Computed values

| formula | system | functional | remark | H − H(separated reactants) at 298 K [kJ mol⁻¹] |
|---|---|---|---|---|
| reactant complex of the gas-phase oxidative addition Rh(EtCp)(CO) + HBr → RhH(EtCp)Br(CO) | spin singlet | ωB97M-V//ωB97X-D3(BJ) | not checked against measurements | -73.1 |
| reactant complex of the gas-phase ligand exchange SiH2(CH3)(N(CH3)2) + AlH3 → SiH3N(CH3)2 + AlH2(CH3) | spin singlet | r²SCAN-D4//ωB97X-D3(BJ) | not checked against measurements | -123.1 |
| intermediate complex in the gas-phase protolytic reaction between SiCl(NH2)3 and NH3 forming Si(NH2)4 and HCl | singlet electronic state, H still bonded to N and Si newly bonded to N, no other reacting bonds present | PBE0-D3(BJ)//ωB97X-D3(BJ) | not checked against measurements | -2.0 |
| product complex of the gas-phase ligand exchange Nb((CH3)3CN)(N(CH3)2)3 + SiH2I2 → Nb((CH3)3CN)(N(CH3)2)2I + SiH2IN(CH3)2 | spin singlet | ωB97M-V//ωB97X-D3(BJ) | not checked against measurements | -165.2 |